Computed values

ScIn2AlN4 (Cm)
functional: PBE+D2
mean electron mass: 0.20 electron masses

AuInO3 (C2/c)
functional: PBE
mean electron mass: 1.03 electron masses

GeTi3O8 (Pmmm), lattice fixed to that of HfTi3O8
functional: revPBE
mean electron mass: 0.49 electron masses

Li5SbO5 (C2/m), under uniaxial strain of -1.5% in the [001] direction
functional: GLLB-SC
mean electron mass: 0.63 electron masses